Calculated properties

Q: What does DFT-PBE give for a neutral H interstitial in θ-TaN (space group P-6m2) (36-atom cell, N-rich) (remark: doubtful: it includes the strain energy of another functional's geometry)?
A: The defect formation enthalpy ΔH<sub>f</sub> is 1.13 eV.